ωB97M-V//ωB97X-D3(BJ) predicts that the electron-induced dipolar dissociation of gaseous CH2SiH3 into H⁻ and SiH2CH2⁺ (parent molecule: silylmethyl radical) (remark: not checked against measurements) has a thermochemical threshold energy at 0 K of 10.22 eV. PBE0-D3(BJ)//ωB97X-D3(BJ) predicts that the gas-phase dissociative ionization e⁻ + IrCp(CO)(PH3) → Ir(CO)(PH3) + Cp⁺ + 2 e⁻ (remark: not checked against measurements) has a thermochemical threshold energy at 0 K of 12.14 eV. PBE0-D3(BJ)//ωB97X-D3(BJ) gives the gas-phase dissociative ionization e⁻ + Si(OH)2(OMe) → Si(OH)(OMe) + OH⁺ + 2 e⁻ (remark: not checked against measurements) a thermochemical threshold energy at 0 K of 16.37 eV. r2SCAN-D4//ωB97X-D3(BJ) predicts that the gas-phase ion-pair formation e⁻ + HfCl3(NH3) → HfCl3⁻ + NH3⁺ + e⁻ (remark: not checked against measurements) has a thermochemical threshold energy at 0 K of 9.84 eV. B2GP-PLYP-D3(BJ)//ωB97X-D3(BJ) predicts that the gas-phase dissociative ionization e⁻ + IrCp(CO)(SMe2) → IrCp(CO)⁺ + Me2S + 2 e⁻ (remark: not checked against measurements) has a thermochemical threshold energy at 0 K of 9.38 eV. ωB97M-V//ωB97X-D3(BJ) predicts that the gas-phase ion-pair formation e⁻ + CoI(CO)3 → CoI(CO)2⁻ + CO⁺ + e⁻ (remark: not checked against measurements; a ground state's spin is unsure; spin-contaminated) has a thermochemical threshold energy at 0 K of 13.42 eV. B2GP-PLYP-D3(BJ)//ωB97X-D3(BJ) predicts that the gas-phase dissociative ionization e⁻ + IrCp(py) → IrCp⁺ + pyridine + 2 e⁻ (py: pyridine) (remark: not checked against measurements) has a thermochemical threshold energy at 0 K of 10.25 eV. PBE0-D3(BJ)//ωB97X-D3(BJ) predicts that the appearance of I⁺ from gaseous MnI(CO) under electron impact (co-products: Mn(CO) + 2 e⁻) (remark: not checked against measurements; includes a large, rough spin-orbit shift; a ligand is only loosely held, with no true bond) has a thermochemical threshold energy at 0 K of 13.63 eV. PBE0-D3(BJ)//ωB97X-D3(BJ) gives the gas-phase dissociative ionization e⁻ + Al(NEt2) → Al + NEt2⁺ (rearranged) + 2 e⁻ (remark: not checked against measurements) a thermochemical threshold energy at 0 K of 8.72 eV. PBE0-D3(BJ)//ωB97X-D3(BJ) gives the gas-phase ion-pair formation e⁻ + Mo(NtBu)(OH)2 → Mo(OH)2⁻ + NtBu⁺ (rearranged) + e⁻ (remark: not checked against measurements; a ground state's spin is unsure) a thermochemical threshold energy at 0 K of 9.86 eV. r2SCAN-D4//ωB97X-D3(BJ) gives the gas-phase ion-pair formation e⁻ + ZnF(acac) → Zn(acac)⁺ + F⁻ + e⁻ (acac: acetylacetonato) (remark: not checked against measurements) a thermochemical threshold energy at 0 K of 8.88 eV. ωB97M-V//ωB97X-D3(BJ) predicts that the gas-phase dissociative ionization e⁻ + SiF2(NHMe) → SiF(NHMe)⁺ + F + 2 e⁻ (remark: not checked against measurements) has a thermochemical threshold energy at 0 K of 13.43 eV. B2GP-PLYP-D3(BJ)//ωB97X-D3(BJ) gives the gas-phase dissociative ionization e⁻ + CuCp(C2Me2) → CuCp⁺ + MeC≡CMe + 2 e⁻ (C2Me2: 2-butyne) (remark: not checked against measurements) a thermochemical threshold energy at 0 K of 9.42 eV. ωB97M-V//ωB97X-D3(BJ) gives the gas-phase dissociative electron attachment e⁻ + MoCl2(CO)3 → MoCl2(CO)2⁻ + CO (remark: not checked against measurements; a ground state's spin is unsure) a thermochemical threshold energy at 0 K of -1.97 eV. PBE0-D3(BJ)//ωB97X-D3(BJ) gives the gas-phase dissociative ionization e⁻ + HfMeF3 → HfMeF2⁺ + F + 2 e⁻ (remark: not checked against measurements) a thermochemical threshold energy at 0 K of 14.24 eV. PBE0-D3(BJ)//ωB97X-D3(BJ) predicts that the gas-phase dissociative ionization e⁻ + BH2(NHtBu) → BH(NHtBu) + H⁺ + 2 e⁻ (remark: not checked against measurements) has a thermochemical threshold energy at 0 K of 17.93 eV. r2SCAN-D4//ωB97X-D3(BJ) predicts that dissociative electron attachment to gas-phase (CH2SiH3)2 yielding H⁻ and SiH3CHCH2SiH3 (parent molecule: 1,4-disilabutane) (remark: not checked against measurements) has a thermochemical threshold energy at 0 K of 3.11 eV. B2GP-PLYP-D3(BJ)//ωB97X-D3(BJ) gives the gas-phase dissociative electron attachment e⁻ + Rh(MeCp)(C4H6) → Rh(C4H6) + MeCp⁻ (ligand: butadiene) (remark: not checked against measurements) a thermochemical threshold energy at 0 K of 3.16 eV. r2SCAN-D4//ωB97X-D3(BJ) predicts that the gas-phase ion-pair formation e⁻ + TaCl2(NMe2) → TaCl(NMe2)⁺ + Cl⁻ + e⁻ (remark: not checked against measurements; a ground state's spin is unsure) has a thermochemical threshold energy at 0 K of 7.85 eV. PBE0-D3(BJ)//ωB97X-D3(BJ) gives the gas-phase dissociative electron attachment e⁻ + SnMe3(SMe) → SnMe2(SMe) + CH3⁻ (remark: not checked against measurements) a thermochemical threshold energy at 0 K of 2.85 eV. ωB97M-V//ωB97X-D3(BJ) gives the gas-phase ion-pair formation e⁻ + PGMEA → CH3CHOC(O)CH3⁺ + CH2OMe⁻ (rearranged) + e⁻ (parent molecule: 1-methoxy-2-propyl acetate) (remark: not checked against measurements) a thermochemical threshold energy at 0 K of 8.37 eV. CCSD(T)//ωB97X-D3(BJ) predicts that the gas-phase DI process e⁻ + Ni(OAc) → Ni + OAc⁺ + 2e⁻ accompanied by isomerization of the fragment ion (remark: not checked against measurements) has a thermochemical threshold energy at 0 K of 11.93 eV. B2GP-PLYP-D3(BJ)//ωB97X-D3(BJ) predicts that dissociative electron attachment to gas-phase WO2F2 yielding F⁻ and WO2F (remark: not checked against measurements) has a thermochemical threshold energy at 0 K of 2.75 eV. B2GP-PLYP-D3(BJ)//ωB97X-D3(BJ) predicts that dissociative electron capture by CH yielding C⁻ + H in the gas phase (remark: not checked against measurements) has a thermochemical threshold energy at 0 K of 2.18 eV. B2GP-PLYP-D3(BJ)//ωB97X-D3(BJ) predicts that the polar dissociation of an isolated CF3CHO molecule to CF3⁻ and HCO⁺ by electron impact (parent molecule: trifluoroacetaldehyde) (remark: not checked against measurements) has a thermochemical threshold energy at 0 K of 9.92 eV. PBE0-D3(BJ)//ωB97X-D3(BJ) gives the gas-phase dissociative electron attachment e⁻ + Ru(MeCp)(NH2) → Ru(NH2)⁻ + MeCp (remark: not checked against measurements; a ground state's spin is unsure) a thermochemical threshold energy at 0 K of 3.61 eV. B2GP-PLYP-D3(BJ)//ωB97X-D3(BJ) gives the gas-phase dissociative electron attachment e⁻ + Hmmp → CH3OCHC(CH3)2OH + H⁻ (parent molecule: 1-methoxy-2-methyl-2-propanol) (remark: not checked against measurements) a thermochemical threshold energy at 0 K of 3.49 eV. ωB97M-V//ωB97X-D3(BJ) gives the gas-phase dissociative ionization e⁻ + Nb(NH2) → Nb + NH2⁺ + 2 e⁻ (remark: not checked against measurements) a thermochemical threshold energy at 0 K of 14.94 eV. r2SCAN-D4//ωB97X-D3(BJ) gives the gas-phase ion-pair formation e⁻ + Hhfac → hfac⁺ (rearranged) + H⁻ + e⁻ (parent molecule: hexafluoroacetylacetone (enol), hfac: the neutral radical of the hexafluoroacetylacetonato ligand) (remark: not checked against measurements) a thermochemical threshold energy at 0 K of 13.50 eV. PBE0-D3(BJ)//ωB97X-D3(BJ) predicts that ion-pair production in the gas phase (e + Sn(OH)3 → Sn(OH)2⁺ + OH⁻ + e) (remark: not checked against measurements) has a thermochemical threshold energy at 0 K of 9.53 eV. B2GP-PLYP-D3(BJ)//ωB97X-D3(BJ) predicts that the gas-phase dissociative ionization e⁻ + MeCHO → CH2CHO⁺ (rearranged) + H + 2 e⁻ (parent molecule: acetaldehyde) (remark: this method's mean absolute error is over its lab check's limit) has a thermochemical threshold energy at 0 K of 13.09 eV. PBE0-D3(BJ)//ωB97X-D3(BJ) gives the appearance of F⁺ from gaseous TaFCl4 under electron impact (co-products: TaCl4 + 2 e⁻) (remark: not checked against measurements) a thermochemical threshold energy at 0 K of 22.67 eV.